[r2SCAN+rVV10] La₃GeTe₂(131) surface (No. 12): work function φ = 3.04 eV